Q: What does r2SCAN meta-GGA give for tetragonal Pd$_{2}$PtAl [#140] (remark: metallic, and in good metals electrons carry most of the heat)?
A: The ratio of bulk modulus to shear modulus is 3.37, the longitudinal sound velocity v$_{L}$ is 4.72 km s⁻¹, the v$_{t}$ is 2.17 km s⁻¹, the average elastic wave velocity v$_{m}$ is 2.45 km s⁻¹, the characteristic Debye temperature Θ is 299 K and the κ$_{min}$ is 0.85 W/(m K).

Q: What does r2SCAN+U give for rhombohedral Mn$_{3}$WO$_{6}$ [#146]?
A: The ratio of bulk modulus to shear modulus is 2.76, the longitudinal sound velocity v$_{L}$ is 5.77 km s⁻¹, the v$_{t}$ is 2.86 km s⁻¹, the average elastic wave velocity v$_{m}$ is 3.21 km s⁻¹, the characteristic Debye temperature Θ is 423 K and the κ$_{min}$ is 1.3 W/(m K).

Task: estimate the r2SCAN+rVV10 result for triclinic C$_{18}$H$_{10}$CuN$_{4}$O$_{4}$ [#2].
Answer: ratio of bulk modulus to shear modulus 2.51, longitudinal sound velocity v$_{L}$ 4.16 km s⁻¹, v$_{t}$ 2.12 km s⁻¹, average elastic wave velocity v$_{m}$ 2.38 km s⁻¹, characteristic Debye temperature Θ 330 K and κ$_{min}$ 1.0 W/(m K)

Q: What does r2SCAN meta-GGA give for Cu2ZnSiSe4 [I-4]?
A: The ratio of bulk modulus to shear modulus is 2.24, the longitudinal sound velocity v$_{L}$ is 4.64 km s⁻¹, the v$_{t}$ is 2.46 km s⁻¹, the average elastic wave velocity v$_{m}$ is 2.74 km s⁻¹, the characteristic Debye temperature Θ is 296 K and the κ$_{min}$ is 0.70 W/(m K).

Q: What does r2SCAN meta-GGA give for tetragonal YPt$_{2}$Au [#139] (remark: metallic, and in good metals electrons carry most of the heat)?
A: The ratio of bulk modulus to shear modulus is 2.55, the longitudinal sound velocity v$_{L}$ is 3.95 km s⁻¹, the v$_{t}$ is 2.00 km s⁻¹, the average elastic wave velocity v$_{m}$ is 2.24 km s⁻¹, the characteristic Debye temperature Θ is 255 K and the κ$_{min}$ is 0.64 W/(m K).

Q: What does r2SCAN meta-GGA give for B1 AgBr?
A: The ratio of bulk modulus to shear modulus is 4.50, the longitudinal sound velocity v$_{L}$ is 3.03 km s⁻¹, the v$_{t}$ is 1.25 km s⁻¹, the average elastic wave velocity v$_{m}$ is 1.42 km s⁻¹, the characteristic Debye temperature Θ is 146 K and the κ$_{min}$ is 0.37 W/(m K).
In the lab, it shows a longitudinal speed of sound of 3.06 km/s (low temperature, LA phonon velocity near zone centre) and a Debye temperature of 140 K (calorimetric, fit at T near theta/2).

Task: estimate the r2SCAN meta-GGA result for hexagonal CaCo$_{6}$P$_{4}$ [#187] (remark: metallic, and in good metals electrons carry most of the heat).
Answer: ratio of bulk modulus to shear modulus 1.79, longitudinal sound velocity v$_{L}$ 7.03 km s⁻¹, v$_{t}$ 3.98 km s⁻¹, average elastic wave velocity v$_{m}$ 4.42 km s⁻¹, characteristic Debye temperature Θ 581 K and κ$_{min}$ 1.6 W/(m K)

Task: estimate the r2SCAN+rVV10 result for monoclinic SrTe$_{2}$F$_{10}$ [#15].
Answer: ratio of bulk modulus to shear modulus 2.43, longitudinal sound velocity v$_{L}$ 3.46 km s⁻¹, v$_{t}$ 1.78 km s⁻¹, average elastic wave velocity v$_{m}$ 2.00 km s⁻¹, characteristic Debye temperature Θ 248 K and κ$_{min}$ 0.68 W/(m K)

Q: What does r2SCAN meta-GGA give for cubic CaB$_{6}$ [#221]?
A: The ratio of bulk modulus to shear modulus is 1.68, the longitudinal sound velocity v$_{L}$ is 10.6 km s⁻¹, the v$_{t}$ is 6.12 km s⁻¹, the average elastic wave velocity v$_{m}$ is 6.80 km s⁻¹, the characteristic Debye temperature Θ is 936 K and the κ$_{min}$ is 2.7 W/(m K).
In experiments on CaB6 (Pm-3m), the Debye temperature is 700 K (diffraction, x-ray).

Task: estimate the r2SCAN meta-GGA result for anduoite (RuAs$_{2}$).
Answer: ratio of bulk modulus to shear modulus 1.37, longitudinal sound velocity v$_{L}$ 6.26 km s⁻¹, v$_{t}$ 3.81 km s⁻¹, average elastic wave velocity v$_{m}$ 4.21 km s⁻¹, characteristic Debye temperature Θ 488 K and κ$_{min}$ 1.2 W/(m K)

Task: estimate the r2SCAN meta-GGA result for orthorhombic Mg$_{8}$AgZn$_{2}$ [#71] (remark: metallic, and in good metals electrons carry most of the heat).
Answer: ratio of bulk modulus to shear modulus 2.03, longitudinal sound velocity v$_{L}$ 4.95 km s⁻¹, v$_{t}$ 2.70 km s⁻¹, average elastic wave velocity v$_{m}$ 3.01 km s⁻¹, characteristic Debye temperature Θ 331 K and κ$_{min}$ 0.79 W/(m K)

Task: estimate the r2SCAN meta-GGA result for tetragonal Gd$_{2}$MoO$_{6}$ [#121].
Answer: ratio of bulk modulus to shear modulus 4.71, longitudinal sound velocity v$_{L}$ 5.05 km s⁻¹, v$_{t}$ 2.05 km s⁻¹, average elastic wave velocity v$_{m}$ 2.33 km s⁻¹, characteristic Debye temperature Θ 282 K and κ$_{min}$ 0.85 W/(m K)

Q: What does r2SCAN meta-GGA give for Ni7Ge4 [Imm2] (remark: metallic, and in good metals electrons carry most of the heat)?
A: The ratio of bulk modulus to shear modulus is 2.98, the longitudinal sound velocity v$_{L}$ is 5.43 km s⁻¹, the v$_{t}$ is 2.62 km s⁻¹, the average elastic wave velocity v$_{m}$ is 2.94 km s⁻¹, the characteristic Debye temperature Θ is 382 K and the κ$_{min}$ is 1.1 W/(m K).

Q: What does r2SCAN meta-GGA give for Sr2PdAg [P21/m] (remark: metallic, and in good metals electrons carry most of the heat)?
A: The ratio of bulk modulus to shear modulus is 2.04, the longitudinal sound velocity v$_{L}$ is 3.29 km s⁻¹, the v$_{t}$ is 1.79 km s⁻¹, the average elastic wave velocity v$_{m}$ is 2.00 km s⁻¹, the characteristic Debye temperature Θ is 193 K and the κ$_{min}$ is 0.40 W/(m K).

Q: What does r2SCAN meta-GGA give for Nb2Pd3S8 [Pbam]?
A: The ratio of bulk modulus to shear modulus is 1.30, the longitudinal sound velocity v$_{L}$ is 3.46 km s⁻¹, the v$_{t}$ is 2.13 km s⁻¹, the average elastic wave velocity v$_{m}$ is 2.35 km s⁻¹, the characteristic Debye temperature Θ is 254 K and the κ$_{min}$ is 0.57 W/(m K).

Task: estimate the r2SCAN+rVV10 result for PbFCl-type CaHBr.
Answer: ratio of bulk modulus to shear modulus 1.38, longitudinal sound velocity v$_{L}$ 4.09 km s⁻¹, v$_{t}$ 2.48 km s⁻¹, average elastic wave velocity v$_{m}$ 2.74 km s⁻¹, characteristic Debye temperature Θ 305 K and κ$_{min}$ 0.70 W/(m K)

Task: estimate the r2SCAN meta-GGA result for tetragonal TlSmMo$_{2}$O$_{8}$ [#126].
Answer: ratio of bulk modulus to shear modulus 1.77, longitudinal sound velocity v$_{L}$ 4.02 km s⁻¹, v$_{t}$ 2.28 km s⁻¹, average elastic wave velocity v$_{m}$ 2.54 km s⁻¹, characteristic Debye temperature Θ 303 K and κ$_{min}$ 0.77 W/(m K)

Task: estimate the r2SCAN+rVV10 result for triclinic CaSb$_{2}$F$_{12}$ [#2].
Answer: ratio of bulk modulus to shear modulus 2.13, longitudinal sound velocity v$_{L}$ 2.85 km s⁻¹, v$_{t}$ 1.53 km s⁻¹, average elastic wave velocity v$_{m}$ 1.71 km s⁻¹, characteristic Debye temperature Θ 210 K and κ$_{min}$ 0.56 W/(m K)

Q: What does r2SCAN+U give for FePO4 [Cmcm]?
A: The ratio of bulk modulus to shear modulus is 1.52, the longitudinal sound velocity v$_{L}$ is 7.35 km s⁻¹, the v$_{t}$ is 4.35 km s⁻¹, the average elastic wave velocity v$_{m}$ is 4.82 km s⁻¹, the characteristic Debye temperature Θ is 648 K and the κ$_{min}$ is 1.8 W/(m K).

Q: What does r2SCAN+U give for CaLa3Fe4O12 [Pm] (remark: metallic, and in good metals electrons carry most of the heat)?
A: The ratio of bulk modulus to shear modulus is 2.15, the longitudinal sound velocity v$_{L}$ is 6.78 km s⁻¹, the v$_{t}$ is 3.63 km s⁻¹, the average elastic wave velocity v$_{m}$ is 4.05 km s⁻¹, the characteristic Debye temperature Θ is 529 K and the κ$_{min}$ is 1.5 W/(m K).

Task: estimate the r2SCAN meta-GGA result for monoclinic Ag$_{3}$AuZn [#12] (remark: metallic, and in good metals electrons carry most of the heat).
Answer: ratio of bulk modulus to shear modulus 3.85, longitudinal sound velocity v$_{L}$ 3.57 km s⁻¹, v$_{t}$ 1.57 km s⁻¹, average elastic wave velocity v$_{m}$ 1.77 km s⁻¹, characteristic Debye temperature Θ 207 K and κ$_{min}$ 0.57 W/(m K)

Task: estimate the r2SCAN+rVV10 result for tetragonal ZnMnAl$_{4}$Se$_{8}$ [#81].
Answer: ratio of bulk modulus to shear modulus 1.79, longitudinal sound velocity v$_{L}$ 4.29 km s⁻¹, v$_{t}$ 2.42 km s⁻¹, average elastic wave velocity v$_{m}$ 2.70 km s⁻¹, characteristic Debye temperature Θ 278 K and κ$_{min}$ 0.61 W/(m K)

Task: estimate the r2SCAN+rVV10 result for K2PdTe2 [Immm].
Answer: ratio of bulk modulus to shear modulus 2.36, longitudinal sound velocity v$_{L}$ 3.04 km s⁻¹, v$_{t}$ 1.58 km s⁻¹, average elastic wave velocity v$_{m}$ 1.77 km s⁻¹, characteristic Debye temperature Θ 166 K and κ$_{min}$ 0.34 W/(m K)

Task: estimate the r2SCAN meta-GGA result for La2Ni3PdAs4 [P-4m2] (remark: metallic, and in good metals electrons carry most of the heat).
Answer: ratio of bulk modulus to shear modulus 2.30, longitudinal sound velocity v$_{L}$ 4.89 km s⁻¹, v$_{t}$ 2.57 km s⁻¹, average elastic wave velocity v$_{m}$ 2.87 km s⁻¹, characteristic Debye temperature Θ 328 K and κ$_{min}$ 0.82 W/(m K)